Task: estimate the r2SCAN+rVV10 result for bulk polar (Pca21) Hf0.5Zr0.5O2 (ordered alloy, at -2% biaxial strain in its (111) plane) (remark: not checked against measurements).
Answer: spontaneous polarization normal to (111) (counted from cubic fluorite) 35.7 μC/cm²